HSE06 on r2SCAN geometries predicts that a Ga atom (bonded to 4 O; 3.07 Å from the defect) at interstitial H (charge +1; as a hydroxyl; nearest metals Ga at 2.4 Å, Ga at 2.5 Å, In at 2.5 Å, In at 2.6 Å and Ga at 3.1 Å) in a-InGaO (In:Ga = 1:1) (remark: such values missed their lab check; a learned potential made the glass) has a gallium-71 quadrupolar coupling C_Q of 25.5 MHz.